Calculated properties

compound & symmetry & method & remark & magnetic moment [Bohr magnetons per atom] \\
\hline
Zn$_{3}$Fe$_{2}$GeS$_{8}$ & P$\bar{4}$2$_{1}$c, No. 114 & r2SCAN & - & 0.00 \\
NiAl$_{3}$Ge$_{3}$ & Cmcm, No. 63 & r2SCAN & - & 0.00 \\
Sr$_{8}$Mo$_{8}$O$_{23}$ & I4/mmm, No. 139 & r2SCAN & - & 0.01 \\
LaZnSiSb & Cmm2 & r²SCAN+rVV10 & - & 0.00 \\
K$_{2}$VO(SeO$_{4}$)$_{2}$ & Cc, No. 9 & r2SCAN & the magnetic order is undecided & 0.07 \\
NiZrSnO$_{6}$ & P321, No. 150 & r²SCAN+U+rVV10 & - & 0.00 \\
Sc$_{2}$Mn$_{3}$Si & C2, No. 5 & r2SCAN & - & 0.00 \\
BaLaMnF$_{7}$ & P2$_{1}$2$_{1}$2$_{1}$, No. 19 & r²SCAN+U & - & 0.00 \\
HgZnF$_{4}$ & I4$_{1}$/a, No. 88 & r2SCAN & - & 0.00 \\
ScHf$_{2}$N & P2$_{1}$/m, No. 11 & r2SCAN & - & 0.00 \\
CsVWO$_{6}$ & Ima2, No. 46 & HSE06 & - & 0.00 \\
Ba$_{3}$Ca$_{2}$O$_{5}$ & C2/m, No. 12 & r2SCAN & - & 0.00 \\
ZrW & Fd$\bar{3}$m, No. 227 & r2SCAN & - & 0.00 \\
Fe$_{5}$Ir$_{7}$ & Cmmm, No. 65 & r2SCAN & - & 0.18 \\
Pd9Pb & Cmmm & r2SCAN & the magnetic order is undecided & 0.00 \\
Cs$_{2}$Pb$_{5}$B$_{4}$Se$_{12}$ & P1, No. 1 & r²SCAN+rVV10 & - & 0.00 \\
NbFe$_{4}$Ru$_{2}$Al$_{5}$ & P2/m, No. 10 & r2SCAN & - & 0.00 \\
Ca$_{2}$CuSnGeAs & P2$_{1}$/m, No. 11 & r2SCAN & - & 0.00 \\
NiGe2O5 & P21/c & r²SCAN+U & - & 0.00 \\
Co$_{2}$Hf$_{2}$NbN$_{5}$ & P1, No. 1 & r2SCAN & - & 0.00 \\
CrO(PO$_{4}$) & P4$_{2}$/mbc, No. 135 & r²SCAN+U & - & 0.00 \\
barium titanium sulfide (BaTiS$_{3}$) & Pnma, No. 62 & r²SCAN+rVV10 & - & 0.00 \\
InCr2BS6 & Pnma & r²SCAN+rVV10 & the magnetic order is undecided & 0.60 \\
Sr3V5O12 & Ia-3d & r²SCAN+U & - & 0.35 \\